[derived from HSE06, and from the study of doping limits (r²SCAN+rVV10, against HSE06's band edges)] NaAlGeSe4 (I222): separation of the n-type and p-type Fermi-level pinning energies = 0.79 eV
[derived from HSE06, and from the study of doping limits (r²SCAN, against HSE06's band edges)] Li6CdGe3Te2Se4S4 (P1): separation of the n-type and p-type Fermi-level pinning energies = 0.54 eV
[derived from HSE06, and from the study of doping limits (r²SCAN+rVV10, against HSE06's band edges)] Zn2GeSe4 (I-4): separation of the n-type and p-type Fermi-level pinning energies = 1.49 eV
[derived from HSE06, and from the study of doping limits (r²SCAN+rVV10, against HSE06's band edges)] LiInSiTeSe3 (P1): separation of the n-type and p-type Fermi-level pinning energies = 0.71 eV
[derived from HSE06, and from the study of doping limits (r²SCAN+rVV10, against HSE06's band edges)] orthorhombic SiP2 (Pnma): separation of the n-type and p-type Fermi-level pinning energies = 2.46 eV
[derived from HSE06, and from the study of doping limits (r²SCAN+rVV10, against HSE06's band edges)] Na3AsSe3 (P213): separation of the n-type and p-type Fermi-level pinning energies = 1.91 eV
[derived from HSE06, and from the study of doping limits (r²SCAN+rVV10, against HSE06's band edges)] MgGa2TeSe3 (P1): separation of the n-type and p-type Fermi-level pinning energies = 0.93 eV
[derived from HSE06, and from the study of doping limits (r²SCAN+rVV10, against HSE06's band edges)] Li2MgSnSe4 (Pmn21): separation of the n-type and p-type Fermi-level pinning energies = 1.10 eV
[derived from HSE06, and from the study of doping limits (r²SCAN+rVV10, against HSE06's band edges)] NaLi3TiTeSe3 (P21): separation of the n-type and p-type Fermi-level pinning energies = 0.72 eV
[derived from HSE06, and from the study of doping limits (r²SCAN, against HSE06's band edges)] LiSiSe2 (P-1): separation of the n-type and p-type Fermi-level pinning energies = 1.09 eV
[derived from HSE06, and from the study of doping limits (r²SCAN+rVV10, against HSE06's band edges)] Li2SiTeSe2 (Cmc21): separation of the n-type and p-type Fermi-level pinning energies = 1.52 eV
[derived from HSE06, and from the study of doping limits (r²SCAN, against HSE06's band edges)] Sr2ZnO3 (C2/c): separation of the n-type and p-type Fermi-level pinning energies = 3.14 eV
[derived from HSE06, and from the study of doping limits (r²SCAN, against HSE06's band edges)] LiAgZnGeO4 (Pc): separation of the n-type and p-type Fermi-level pinning energies = 0.97 eV
[derived from HSE06, and from the study of doping limits (r²SCAN, against HSE06's band edges)] CuZn2Ta2N5 (Cmc21): separation of the n-type and p-type Fermi-level pinning energies = 0.14 eV
[derived from HSE06, and from the study of doping limits (r²SCAN+rVV10, against HSE06's band edges)] KTaW6S14 (P-6): separation of the n-type and p-type Fermi-level pinning energies = 0.01 eV
[derived from HSE06+D3, and from the study of doping limits (r²SCAN, against HSE06's band edges)] Li2MgSiTe4 (I-4): separation of the n-type and p-type Fermi-level pinning energies = 0.62 eV
[derived from HSE06, and from the study of doping limits (r²SCAN, against HSE06's band edges)] NaSiSe2 (C2/m): separation of the n-type and p-type Fermi-level pinning energies = 1.87 eV
[derived from HSE06, and from the study of doping limits (r²SCAN+rVV10, against HSE06's band edges)] SrLaInS4 (Pnma): separation of the n-type and p-type Fermi-level pinning energies = 0.86 eV
[derived from HSE06, and from the study of doping limits (r²SCAN, against HSE06's band edges)] Lu3CuGeS7 (P63): separation of the n-type and p-type Fermi-level pinning energies = 1.02 eV
[derived from HSE06, and from the study of doping limits (r²SCAN+rVV10, against HSE06's band edges)] Mg31HgSe31 (P4mm): separation of the n-type and p-type Fermi-level pinning energies = 1.01 eV
[derived from HSE06, and from the study of doping limits (r²SCAN+rVV10, against HSE06's band edges)] NaMg2GaTe4 (C2/m): separation of the n-type and p-type Fermi-level pinning energies = 0.18 eV
[derived from HSE06, and from the study of doping limits (r²SCAN+rVV10, against HSE06's band edges)] Na2CaCu2Ge2Se6 (C2): separation of the n-type and p-type Fermi-level pinning energies = 0.36 eV
[derived from HSE06, and from the study of doping limits (r²SCAN, against HSE06's band edges)] Zn2PtO4 (P4122): separation of the n-type and p-type Fermi-level pinning energies = 1.39 eV
[derived from HSE06, and from the study of doping limits (r²SCAN, against HSE06's band edges)] MgCd2O3 (Cmc21): separation of the n-type and p-type Fermi-level pinning energies = 3.69 eV
[derived from HSE06, and from the study of doping limits (r²SCAN, against HSE06's band edges)] Ag2ZnSiO4 (Pc): separation of the n-type and p-type Fermi-level pinning energies = 1.23 eV
[derived from HSE06, and from the study of doping limits (r²SCAN, against HSE06's band edges)] KSrCaNF2 (R3m): separation of the n-type and p-type Fermi-level pinning energies = 1.28 eV
[derived from HSE06, and from the study of doping limits (r²SCAN+rVV10, against HSE06's band edges)] cation-ordered orthorhombic zinc titanium nitride: separation of the n-type and p-type Fermi-level pinning energies = 1.09 eV
[derived from HSE06, and from the study of doping limits (r²SCAN+rVV10, against HSE06's band edges)] LiMg2InTe4 (I-42m): separation of the n-type and p-type Fermi-level pinning energies = 0.97 eV
[derived from HSE06, and from the study of doping limits (r²SCAN+rVV10, against HSE06's band edges)] Mg6NbSb2N9 (C2/m): separation of the n-type and p-type Fermi-level pinning energies = 0.53 eV